Task: estimate the DFT-PBEsol result for Ca2ZnNAs (P4/mmm).
Answer: DOS within ~0.4 eV of EF 0.106 states/eV per atom

Task: estimate the DFT-r2SCAN result for Se substituting for Cl in H4MnO2Cl2 (C2/m) (1 in 8) (remark: not the ground state).
Answer: unit-cell parameter a 7.365 angstrom, b lattice parameter 8.684 angstrom, c-axis lattice parameter 3.676 angstrom, average distance from the dopant site to its 2 nearest neighbors 2.244 angstrom and relative change in mean atomic volume 0.008 %

Task: estimate the r2SCAN+rVV10 result for a neutral Ga-on-Cu antisite defect in Cu2MnGaSe4 (I-42m) (32-atom supercell, elemental reference states) (remark: doubtful: it includes the strain energy of another functional's geometry).
Answer: formation enthalpy -1.22 eV

Task: estimate the DFT-r2SCAN result for a Ti3GaN(100) slab (P4/mbm) (5.7 Å thin film).
Answer: DOS within ~0.2 eV of EF 1.025 states/eV per atom